Simulation summary

Crystal; Space group; Case; Functional; Result
HfPtNi2; P4/mmm; on the lattice of HfPtPd2; GGA-PBEsol; lowest zone-center optical phonon frequency (negative if imaginary) 80.60 cm-1
Sc2TeS; R3m; +2% biaxial strain in the (11-20) plane, other dimensions held; r²SCAN; lowest zone-center optical phonon frequency (negative if imaginary) 129.5 cm-1
Ti3Mn intermetallic; #71; at 4.5 GPa; GGA-PBEsol; lowest zone-center optical phonon frequency (negative if imaginary) 104.3 cm-1
strontium lanthanum zirconium oxide SrLa2ZrO6; #148; -; r²SCAN; "lowest zone-center optical phonon frequency (negative if imaginary) 110.0 cm-1; average electronic part of the relative permittivity 4.141; directionally averaged long-wavelength refractive index 2.035; optical anisotropy Δn (ne − no) -0.041"
fluorite-type SrCl2; Fm-3m; -; rVV10; lowest zone-center optical phonon frequency (negative if imaginary) 144.2 cm-1
ordered MnIn0.5Ga0.5; #123; -; HISS; lowest zone-center optical phonon frequency (negative if imaginary) 73.09 cm-1
YAuCu intermetallic; #107; -; HSE06; lowest zone-center optical phonon frequency (negative if imaginary) 90.21 cm-1
barium iridium gold nitride Ba2IrAuN; #123; -; SevenNet-0 (machine-learned potential); lowest zone-center optical phonon frequency (negative if imaginary) 29.81 cm-1
Li4Cs2AsSb; #25; -; PET-MAD-S 1.6 (machine-learned potential); lowest zone-center optical phonon frequency (negative if imaginary) 35.94 cm-1
Pt2BaBAs; #107; -; GGA-PBEsol; lowest zone-center optical phonon frequency (negative if imaginary) -41.38 cm-1
Cr2RhAu5; I4/mmm; -; GGA-PBEsol; lowest zone-center optical phonon frequency (negative if imaginary) 60.44 cm-1
magnesium cadmium beryllium selenide Mg2Cd2BeSe5; #44; -; GGA-PBEsol; "lowest zone-center optical phonon frequency (negative if imaginary) 37.06 cm-1; average electronic part of the relative permittivity 6.115; directionally averaged long-wavelength refractive index 2.473"